Simulation summary

Formula; Space group; System; Functional; Remark; Surface energy [J/m²]
tetragonal CuAg5 (110) surface; P4/mmm; 4.0 Å thick layer; DFT-PBEsol; -; 1.20
tetragonal AuMgBa2 (110) surface; P4/mmm; 11.4 Å thick layer; DFT-HSE06; doubtful: it includes the strain energy of another functional's geometry; 0.37
orthorhombic Pt3Fe2 (010) surface; Fdd2; 9.7 Å thick layer; BLYP; doubtful: it includes the strain energy of another functional's geometry; 1.39
orthorhombic Ga2PdLaSi (100) surface; Imm2; 12.5 Å thick layer; PET-MAD-S 1.6 (machine-learned potential); -; 1.12
Nb3Rh7; C2/m; (100) surface, 6.9 Å film; DFT (LDA); doubtful: it includes the strain energy of another functional's geometry; 2.76
rhombohedral VBaF6 (11-20) surface; R-3m; 11.1 Å thick layer; DFT-PBEsol; -; 0.17
trigonal Zn3Cd2MgS6 (10-10) surface; P31m; 11.7 Å thick layer; LAK; doubtful: it includes the strain energy of another functional's geometry; 0.46
monoclinic Ni5Ta (100) surface; C2/m; 15.2 Å thick layer; HSE12s; doubtful: it includes the strain energy of another functional's geometry; 2.28
Zr3O2; R-3c; (10-11) surface, 13.8 Å film; DFT-HSE06; doubtful: it includes the strain energy of another functional's geometry; 1.75
rhombohedral InAuPd (11-20) surface; R-3m; 6.6 Å thick layer; HSEsol+SOC; doubtful: it includes the strain energy of another functional's geometry; 0.95
orthorhombic PdCaAs2 (001) surface; Cmcm; 9.3 Å thick layer; BLYP; doubtful: it includes the strain energy of another functional's geometry; 0.38
tetragonal ZnNb2Hf2 (110) surface; I4/mmm; 9.4 Å thick layer; DFT-PBEsol; -; 2.04